DFT results

We ran r2SCAN+rVV10 on R-3m Sr3V2O8(0001) on P-3m1 CaMg2N2(0001) and found that its interfacial work of separation is 0.629 J/m2, its d_min (film–substrate) is 2.21 Å and its interfacial dipole is -2.18 eV.
We ran r2SCAN+rVV10 on the monoclinic PrCuS2(001)/tetragonal CuAlS2(101) interface and found that its interfacial work of separation is 0.922 J/m2, its d_min (film–substrate) is 2.23 Å and its interfacial dipole is -0.552 eV.